Calculated properties

Q: What does GLLB-SC give for Ge3Sn3N8 (P-6) (remark: doubtful)?
A: The hole mass (harmonic mean over directions) is 1.770 m_e.

Q: What does MACE-MPA-0+D3(BJ) (machine-learned potential) give for Hf2SSe3 (P3m1) (-0.5% biaxial strain in the (0001) plane) (remark: without LO-TO splitting)?
A: The highest zone-center phonon frequency is 307 cm⁻¹.